transition-state theory on HSE06-D3(BJ)//r2SCAN+rVV10 (no better than guessing on published processes) run on amorphous MoO3 with 4.1 OH per nm² (a model of molybdenum's native oxide) versus amorphous SiO2 with 4.1 OH per nm², initial uptake of tetraisopropoxohafnium with no inhibitor, precursor at 10 Pa (remark: r2SCAN+rVV10 missed its lab check on sticking probabilities; first steps on ideal surfaces, not a film's selectivity; one patch of a glass that a learned potential made; the slab has a lower form; this approach missed its lab check on selectivity; uptake on oxidised Mo may be too high) finished: log10(rate on oxidised Mo / rate on SiO₂) at 150 °C = 0.0, log10(rate on oxidised Mo / rate on SiO₂) at 250 °C = 0.0, log10(rate on oxidised Mo / rate on SiO₂) at 350 °C = 0.0